Simulation summary

We ran r2SCAN on the V_N–I complex in NTa (space group P-6m2) (I coordination: 6 Ta + 8 N) and found that its smallest ħω of the three localized I modes in a rigid host lattice is 35 meV, its second-lowest of the three local vibrational mode energies of I (host atoms fixed) is 35 meV and its highest I vibrational frequency ħω in the rigid-lattice approximation is 39 meV.